Calculated properties

Compound; Case; Method; Remark; Initial-state Ga 1s core-level binding energy shift relative to the Ga average in the defect-free film [eV]; Initial-state Ga 1s core-level binding energy shift relative to the same atom in the defect-free structure [eV]
low-density amorphous structure of InGaZnO4 at 4.75 grams per cubic centimetre; "Ga atom (bonded to 4 O; 3.54 Å from the defect) at an O vacancy (charge +2; the missing O was bonded to 1 In, 1 Ga and 1 Zn; nearest metals Zn at 1.7 Å, In at 2.3 Å, Ga at 2.3 Å, Ga at 3.3 Å and Zn at 3.5 Å)"; r2SCAN meta-GGA; "not checked against measurements; a learned potential made the glass; without the cell's charged background, about 0.2 eV higher per unit of positive charge; with the core hole its sign may differ"; 0.44; 0.23